DFT (r2SCAN) gives rhombohedral CaLaSiPS6 [R3] a formation enthalpy of -1.35 eV per atom.
DFT (r2SCAN) gives tetragonal CsNa2VS4 [I-42m] a formation enthalpy of -1.28 eV per atom.
DFT (r2SCAN) predicts that RbKTa2O6 [Fm-3m] has a formation enthalpy of -2.88 eV per atom.
r2SCAN+rVV10 gives Be2PN3 [Cmc21] a formation enthalpy of -1.23 eV per atom.
DFT (r2SCAN) predicts that NbFeSn [Pnma] has a formation enthalpy of 0.00 eV per atom.
r2SCAN+rVV10 predicts that cubic Co3CuGa4 [Im-3m] has a formation enthalpy of -0.15 eV per atom.
DFT (r2SCAN) predicts that α-silver(II) sulphate [C2/c] has a formation enthalpy of -1.01 eV per atom.
DFT (r2SCAN) predicts that tetragonal ordered Hf0.5Zr0.5C [I41/amd] has a formation enthalpy of -1.04 eV per atom.
HSEsol predicts that SnGe3Te4 [R3m] has a formation enthalpy of -0.10 eV per atom.
r2SCANh gives monoclinic ferric antimonate (FeSbO4) [P2/c] a formation enthalpy of -1.61 eV per atom.
DFT (r2SCAN) predicts that monoclinic MgZrBr3 [C2/m] has a formation enthalpy of -1.27 eV per atom.
DFT (r2SCAN) gives rhombohedral KBa3TaO6 [R-3c] a formation enthalpy of -2.94 eV per atom.
DFT (r2SCAN) gives SrY6TcSi8O28 [P1] a formation enthalpy of -3.28 eV per atom.
DFT (r2SCAN) gives Cs2GeSb2 [Ibam] a formation enthalpy of -0.47 eV per atom.
r2SCAN+rVV10 gives GaS2 [P-1] a formation enthalpy of -0.56 eV per atom.
DFT (r2SCAN) predicts that Ca2Al6O11 [C2/m] has a formation enthalpy of -3.30 eV per atom.